At the PET-MAD-S 1.6 (machine-learned potential) level, NbV3Mo2Si4 (Amm2) shows an enthalpy of formation of -0.5 eV per atom.

At the optB88-vdW level, Pt3Sn2SeS9 (Cm) (remark: doubtful: it includes the strain energy of another functional's geometry) shows an enthalpy of formation of -0.5 eV per atom.

At the PBEsol level, Cu3Ag6Pd3Sn4 (Cm) shows an enthalpy of formation of -0.1 eV per atom.

According to r2SCAN, LuInO3 (Pnma) has an enthalpy of formation of -2.8 eV per atom.

When PtAl (P213) is measured, the formation enthalpy is -47.95 kcal/mol (298 K). At the PBEsol level, FeSi-type PtAl shows an enthalpy of formation of -1.1 eV per atom.

According to r2SCAN, double perovskite Ca2NiWO6 has an enthalpy of formation of -2.6 eV per atom.

At the r2SCAN+SOC level, BaCuGe3 (I4mm) shows an enthalpy of formation of -0.4 eV per atom.

At the r2SCAN+D3(BJ)-ATM level, a freestanding sheet of Zr3TaSe8 (C2/m) (1L) shows an enthalpy of formation of -1.3 eV per atom.

According to MACE-MPA-0 (machine-learned potential), TaRuCu3Pt (R3m) has an enthalpy of formation of -0.1 eV per atom.

At the r2SCAN level, MnAg3Se4 (I-42m) shows an enthalpy of formation of -0.2 eV per atom.

At the r2SCAN level, Mg2La4HgSn (Pmmm) shows an enthalpy of formation of -0.4 eV per atom.

At the r2SCAN level, TaRuCu2 (I4/mmm) shows an enthalpy of formation of -0.1 eV per atom.

At the MACE-MPA-0 (machine-learned potential) level, Ti4Nb3C3N4 (I4mm) shows an enthalpy of formation of -1.2 eV per atom.

According to GAM, BaCaO20 (I4/mmm) (remark: doubtful: it includes the strain energy of another functional's geometry) has an enthalpy of formation of -0.2 eV per atom.

At the HSE06 level, Pb3ZnSTe3 (Amm2) shows an enthalpy of formation of -0.5 eV per atom.

At the rVV10 level, MgNi2Sb (Fm-3m) (remark: doubtful: it includes the strain energy of another functional's geometry) shows an enthalpy of formation of -0.2 eV per atom.

According to PBEsol, Mg4HfZrTi2O12 (R3) has an enthalpy of formation of -3.1 eV per atom.

At the r2SCAN level, La4Ti2Zn2Bi3AsO4 (Fmm2) shows an enthalpy of formation of -1.9 eV per atom.

At the HSE06 level, BaPbAlBiO6 (F-43m) shows an enthalpy of formation of -1.8 eV per atom.

According to PBEsol, ScNaNb2O7 (C2) has an enthalpy of formation of -2.9 eV per atom.

According to PBEsol, AlBiO3 (C2/m) has an enthalpy of formation of -2.2 eV per atom.

According to mBEEF, Mo8C3P (P422) (remark: doubtful: it includes the strain energy of another functional's geometry) has an enthalpy of formation of 0.2 eV per atom.

According to SevenNet-0 (machine-learned potential), La2SbSe (R-3m) has an enthalpy of formation of -1.7 eV per atom.

At the r2SCAN level, Cr2FeAl (F-43m) (remark: doubtful) shows an enthalpy of formation of 0.0 eV per atom.